First-principles data

ZrNbNi12Sb2 (I4/mmm)
functional: PET-OMat-S (machine-learned potential)
B0: 163 GPa

PbGe11Si2 (R3m, No. 160)
functional: PET-OMat-S (machine-learned potential)
remark: without LO-TO splitting
top zone-centre optical mode: 378 cm-1